Simulation summary

Task: estimate the DFT-PBEsol result for the Ge1 O4 Si1(100) surface (Cmmm) (6.1 Å thick film).
Answer: E_surf 1.03 J/m2

Q: What does DFT (LDA) give for the Ag1 Cu2 Ni1(10-10) surface (P-3m1) (6.9 Å thick film) (remark: doubtful: it includes the strain energy of another functional's geometry)?
A: The E_surf is 1.70 J/m2.

Task: estimate the DFT-PBEsol result for the cubic ZrC(001) surface (4.7 Å thick film).
Answer: E_surf 1.89 J/m2
Measurements on ZrC (Fm-3m) find a mean surface energy of 0.9 J/m².

Q: What does DFT (r2SCAN) give for the (001) surface of WPt (Pmma) (19.9 Å film) (remark: doubtful: it includes the strain energy of another functional's geometry)?
A: The E_surf is 2.41 J/m2.